Computed values

HfP2O6ClF in P3m1 by HSE06+D3 (remark: doubtful: the cell and its end members may not have kept one structure) -> energy of mixing from HfP2O6F2 and HfP2O6Cl2 in the P-3m1 structure -7.709 meV/atom
Co2Ni2InSb in P-6m2, (11-20) surface, 8.5 Å film by r²SCAN (remark: not the ground state) -> density of states within about 0.2 eV of the Fermi level 0.608 states/eV per atom, spin polarisation near the Fermi level -36.99 %, largest spin moment on one atom 2.020 μB
Ta4Zr2C5Si in Pm by r2SCAN+SOC -> density of states within about 0.4 eV of the Fermi level 0.291 states/eV per atom
Mn4NbTi3 in Pmmm, W_{Ti} defect (14-fold site), sublattice concentration 1/12 by r²SCAN -> lattice constant a 2.990 Å, lattice constant b 4.224 Å, lattice constant c 8.425 Å, mean distance from the doped site to its 14 nearest neighbours 2.747 Å, change in volume per atom 0.061 %
AlPt2Mn, slab cut parallel to the (110) plane, ~12 Å thick, outermost Al replaced by In by GGA-PBEsol -> work function 4.48 eV
RhTiP(10-10) slab in P-62m, film 16.2 angstroms in thickness by vdW-DF-cx -> work function 3.50 eV
nickel(II) aluminate in I41/amd, H_{O} defect, sublattice concentration 1/16 by GGA-PBEsol -> density of states within about 0.4 eV of the Fermi level 0.382 states/eV per atom, spin polarisation near the Fermi level -99.75 %, net spin moment of the cell 7 μB, largest spin moment on one atom 1.501 μB
In4GaP4Sb in Imm2, (100) surface, 8.4 Å film by r2SCAN+SOC (remark: doubtful: it includes the strain energy of another functional's geometry) -> surface energy 0.61 J/m²